λ-MoFe2 was studied in r2SCAN, where its largest atomic magnetic moment equals 2.72 μ_B, its magnetization equals 1.60 T, its unsigned degree of spin polarisation at EF equals 0.00 % and its energy of the lowest non-ferromagnetic order relative to the ferromagnetic state equals 23 meV per magnetic atom. ScFe3Co8Ga4 (R-3m) was studied in r2SCAN, where its largest atomic magnetic moment equals 2.95 μ_B, its magnetization equals 0.97 T, its unsigned degree of spin polarisation at EF equals 16 % and its energy of the lowest non-ferromagnetic order relative to the ferromagnetic state equals 9 meV per magnetic atom. Within r2SCAN+rVV10, Tb3ThC2 (R-3m) (remark: 4f moments left out) is found to have a largest atomic magnetic moment of 0.08 μ_B, a magnetization of 0.09 T and an unsigned degree of spin polarisation at EF of 10 %. Within SCAN, intermetallic Mn5Ir (Cmmm) (remark: the magnetic order is undecided) is found to have a largest atomic magnetic moment of 3.72 μ_B, a magnetization of 0.41 T, an unsigned degree of spin polarisation at EF of 22 % and an energy of the lowest non-ferromagnetic order relative to the ferromagnetic state of -499 meV per magnetic atom.